{"formula": "Al3SbAs2", "sg": "P3m1, #156", "case": "neutral Sb vacancy, 24-atom cell", "xc": "PBEsol", "remark": "doubtful: the moment doesn't fit the electron count, so bands are partly filled on this k-mesh", "net spin moment of the cell [μB]": 0.778, "largest spin moment on one atom [μB]": 0.063}